Simulation summary

Compound	Case	Functional	Remark	Decadic logarithm of the forward rate coefficient in s⁻¹ at 200 °C	Decadic logarithm of the forward rate coefficient in s⁻¹ at 300 °C	Decadic logarithm of the forward rate coefficient in s⁻¹ at 400 °C	lg(k$_{rev}$/s⁻¹) at 300 °C, site-normalised, unit coverages	log10 of the reactive uptake coefficient per gas-surface collision at T = 300 °C
the reaction Ni(acac)2* → Ni(CH3C(O)CHC(CH2)O)(acac)* + H* on Si-terminated NiSi2(111)	acac: acetylacetonate	harmonic transition-state theory on optB88-vdW//rev-vdW-DF2	the same calculation in rev-vdW-DF2 missed its lab check on barriers; a lower path, on which other bonds change too, may exist; the barrier may be too low, as DFT didn't follow the whole path	-0.2	1.7	3.0	-7.0	-0.2